Computed values

## amorphous SiO2 with 4.1 OH per nm², band of the O-H stretch of hydrogen-bonded OH bonded to Si (the highest in wavenumber of 3 such; one mode per cell) at the reacting site before the step O-H* + HfCl4 → O-HfCl3* + HCl, 1.5 nm² cell
GGA-PBEsol results
remark: such values missed their lab check in r2SCAN+rVV10; one small patch, and a learned potential made the glass
harmonic wavenumber: 3467 cm^-1